Computed values

Q: What does LDA give for In4N2PAs (space group Cm, monoclinic)?
A: The density of states within about 0.4 eV of the Fermi level is 0.149 states/eV per atom.

Q: What does LDA give for SnTiGe2Te2 (space group P4mm, tetragonal) (+2.4% strain applied along the [001] axis)?
A: The volume is 21.8 Å³ per atom.

Task: estimate the PBEsol result for RbBe4As3 (space group P4/mmm, tetragonal).
Answer: formation energy -0.25 eV per atom

Task: estimate the HSE06 result for CoPt5Cu6 (space group P-62m, hexagonal).
Answer: magnetic moment 0.22 μB per atom

Q: What does HSE06 give for ZnHfN2 (space group P3m1, trigonal) (pressurized to 20 GPa)?
A: The calculated band gap is 3.43 eV.

Q: What does HLE17 give for In2Ga2AlAs5 (space group I-4m2, tetragonal)?
A: The electron effective mass is 0.03 electron masses.

Q: What does HSE06 give for PtNi3Al4 (space group Cmmm, orthorhombic)?
A: The formation energy is -0.82 eV per atom.

Q: What does PBEsol give for Ta2Nb4MoW5 (space group I4/mmm, tetragonal)?
A: The volume is 16.5 Å³ per atom.

Task: estimate the PET-MAD-S 1.6+D3(BJ) (machine-learned potential) result for CsK2Rb2F5 (space group C2/m, monoclinic).
Answer: formation energy -2.96 eV per atom

Q: What does PBEsol give for YScSbAsO8 (space group I-4m2)?
A: The elastic Debye temperature is 482.9 K.

Task: estimate the PBEsol result for SC16 GaAs (space group Pa-3) (+3% uniaxial strain along [001]).
Answer: lowest optical phonon at the zone centre (negative if imaginary) 60.37 cm⁻¹

Q: What does PBEsol give for Li2MgCl4 (space group Cmmm)?
A: The bulk modulus is 26 GPa.

Task: estimate the LDA result for half-Heusler ZrCoAs ((001)-plane biaxial strain: +2.4%, cell clamped out of plane).
Answer: energy relative to the unstrained cell 21.98 meV/atom and mean in-plane stress, positive in tension 9.004 GPa

Task: estimate the r²SCAN result for cubic CdS (space group F-43m, cubic) (+0.5% (110) biaxial strain).
Answer: density 4.689 g/cm³, mean distance to the nearest neighbour 2.551 Å, shortest distance from Cd to its first shell of neighbours 2.551 Å, longest distance from Cd to its first shell of neighbours 2.553 Å and strain normal to the (110) plane -0.518 %
In the lab, unstrained CdS (cubic, F-43m) shows a density of 4.82 g/cm³.

Q: What does PBEsol give for Mg3CdTe4 (space group P-43m)?
A: The lowest optical phonon at the zone centre (negative if imaginary) is 40.97 cm⁻¹, the mean lattice thermal conductivity at 300 K is 5.617 W/(m K) and the mean lattice thermal conductivity at 300 K with a single isotope of each element is 5.725 W/(m K).

Task: estimate the r²SCAN result for WCo5 (space group P-62m) (on the lattice of CuCo5).
Answer: mean distance to the nearest neighbour 2.441 Å and mean distance from the W site to its 12 nearest neighbours 2.502 Å

Task: estimate the SG4 result for Sc4Si3 (space group I-43d, cubic).
Answer: density of states within about 0.4 eV of the Fermi level 0.514 states/eV per atom

Q: What does PBEsol give for wurtzite BP (space group P63mc, hexagonal) (+1.6% strain applied along the [11-20] axis)?
A: The lowest optical phonon at the zone centre (negative if imaginary) is 208.0 cm⁻¹.

Q: What does r2SCAN+SOC give for W2IrPt (space group P4/mmm, tetragonal)?
A: The volume is 15.1 Å³ per atom.

Task: estimate the HSE06 result for ZrNb3C2N2 (space group P4/mmm).
Answer: formation energy -0.99 eV per atom

Task: estimate the PBEsol result for BaSrIrGa (space group R3m, rhombohedral).
Answer: elastic constant C13 9.05 GPa, elastic constant C33 22.22 GPa, elastic constant C44 3.05 GPa, Drude plasma energy (mean over directions) 2.025 eV, Drude plasma energy (in the basal plane) 2.059 eV and resistivity times mean free path, ρλ (mean over directions) 36.52 10⁻¹⁶ Ω m²

Q: What does HSE06 give for La2SnN (space group R-3m)?
A: The calculated band gap is 0.00 eV.

Q: What does MACE-MPA-0 (machine-learned potential) give for MgLu2SiO6 (space group R-3, rhombohedral)?
A: The shear modulus (Hill average) is 69.67 GPa, the Young's modulus (Hill average) is 172.8 GPa, the elastic constant C11 is 271.8 GPa, the elastic constant C12 is 88.99 GPa, the elastic constant C13 is 15.62 GPa and the elastic constant C33 is 229.9 GPa.

Q: What does PBEsol give for TaRhRu (space group P63/mmc)?
A: The elastic constant C33 is 505.9 GPa, the elastic constant C44 is 50.17 GPa, the Poisson's ratio (Hill average) is 0.350, the longitudinal speed of sound in a polycrystal is 5.269 km/s, the transverse speed of sound in a polycrystal is 2.529 km/s and the elastic Debye temperature is 344.5 K.

Task: estimate the HSE06 result for TiBiS2 (space group P-6m2, hexagonal) (under +1.8% shear between [11-20] and [0001]).
Answer: magnetic moment 0.23 μB per atom

Q: What does r²SCAN give for CsAcF4 (space group P4/mmm, tetragonal) (+2% strain applied along the [001] axis)?
A: The energy relative to the unstrained cell is 1.716 meV/atom and the uniaxial stress, positive in tension is 1.303 GPa.

Task: estimate the MACE-MPA-0 (machine-learned potential) result for BaNiIn (space group P63/mmc, hexagonal) (remark: without LO-TO splitting).
Answer: highest zone-center phonon 174 cm⁻¹

Task: estimate the PBEsol result for SrH2PbO2BrCl (space group Cm, monoclinic) (+1% strain applied along the [100] axis).
Answer: static dielectric constant 13.9

Q: What does r²SCAN give for HfZr2MoN4 (space group P3m1, trigonal)?
A: The calculated band gap is 0.00 eV.

Q: What does r²SCAN give for Mg3Nb2O8 (space group C2/m, monoclinic) (-4.5% strain applied along the [001] axis)?
A: The volume is 11.5 Å³ per atom.

Task: estimate the PET-MAD-S 1.6 (machine-learned potential) result for Ta2Nb (space group I4/mmm, tetragonal).
Answer: elastic constant C44 34.58 GPa, Poisson's ratio (Hill average) 0.396, longitudinal speed of sound in a polycrystal 3.422 km/s, transverse speed of sound in a polycrystal 1.419 km/s and elastic Debye temperature 181.7 K

Task: estimate the MACE-MPA-0 (machine-learned potential) result for Ta2WSiC4 (space group P3m1, trigonal).
Answer: elastic constant C44 45.44 GPa, Poisson's ratio (Hill average) 0.375, longitudinal speed of sound in a polycrystal 5.150 km/s, transverse speed of sound in a polycrystal 2.303 km/s and elastic Debye temperature 330.7 K